Simulation summary

Crystal  Symmetry  Case  Theory  Remark  Result
TiRu2IrO8  No. 10  +1.6% [100] uniaxial strain, lateral dimensions fixed  SevenNet-0 (machine-learned potential)  -  strain energy 2.068 meV atom⁻¹; uniaxial stress (+ tensile, − compressive) 3.789 GPa
MnFe2  P-3m1  -0.75% biaxial strain in the (10-10) plane  SevenNet-0 (machine-learned potential)  -  strain energy 0.331 meV atom⁻¹; mean in-plane normal stress in the tension-positive convention -0.603 GPa
GaAl6P7  R3m  +1% uniaxial strain along [1-100]  MACE-MPA-0+D3(BJ) (machine-learned potential)  -  strain energy 0.743 meV atom⁻¹; uniaxial stress (+ tensile, − compressive) 1.186 GPa
hafnium(IV) selenide  -  isolated sheet, biaxial in-plane strain ε = -0.8%  DFT-PBE  -  strain energy 1.474 meV atom⁻¹; mean in-plane stress (σ_xx + σ_yy)/2 (negative in compression) -0.720 N/m
monoclinic caustic soda  -  (001)-plane biaxial strain: -1%  DFT-PBEsol  -  strain energy 0.933 meV atom⁻¹; mean in-plane normal stress in the tension-positive convention -1.141 GPa
Ba2ZrTiO6  Pmm2  +1.6% uniaxial strain along [100], other dimensions held  PET-OMat-S (machine-learned potential)  -  strain energy 2.836 meV atom⁻¹; uniaxial stress (+ tensile, − compressive) 3.900 GPa
TiGeSiO6  P2  -3.6% uniaxial strain along [001]  rigid-ion Morse (force field)  -  strain energy 5.864 meV atom⁻¹; uniaxial stress (+ tensile, − compressive) -3.068 GPa
SnSi2O6  No. 21  (001)-plane biaxial strain: -0.8%  rigid-ion Morse (force field)  -  strain energy 0.644 meV atom⁻¹; mean in-plane normal stress in the tension-positive convention -0.771 GPa
zinc-blende beryllium monosulfide  No. 216  -3% [001] uniaxial strain  PET-OMAD-S (machine-learned potential)  -  strain energy 4.471 meV atom⁻¹; uniaxial stress (+ tensile, − compressive) -3.289 GPa
wurtzite ZnS  P63mc  +1.5% biaxial strain in the (10-10) plane  Stillinger-Weber (force field)  -  strain energy 2.539 meV atom⁻¹; mean in-plane normal stress in the tension-positive convention 1.333 GPa
β-trigermanium tetranitride  No. 176  (0001)-plane biaxial strain: +2.4%  DFT-PBEsol  doubtful  strain energy 17.06 meV atom⁻¹
MgZn3O4  No. 38  -3% [010] uniaxial strain  rigid-ion Morse (force field)  -  strain energy 3.428 meV atom⁻¹; uniaxial stress (+ tensile, − compressive) -2.838 GPa
Pb2Sn4Se3Te3  No. 10  (001)-plane biaxial strain: -3.6%, cell clamped out of plane  DFT-PBEsol  -  strain energy 28.54 meV atom⁻¹; mean in-plane normal stress in the tension-positive convention -4.629 GPa
tin monocarbide  No. 186  (0001)-plane biaxial strain: +2%  SevenNet-0 (machine-learned potential)  -  strain energy 13.13 meV atom⁻¹; mean in-plane normal stress in the tension-positive convention 6.224 GPa
Sc2InN3  No. 12  +0.75% [001] uniaxial strain  DFT-PBEsol  -  strain energy 0.600 meV atom⁻¹; uniaxial stress (+ tensile, − compressive) 2.365 GPa
Al2GeSiO7  No. 8  (001)-plane biaxial strain: -2.25%  PET-OMat-S (machine-learned potential)  -  strain energy 8.897 meV atom⁻¹; mean in-plane normal stress in the tension-positive convention -6.117 GPa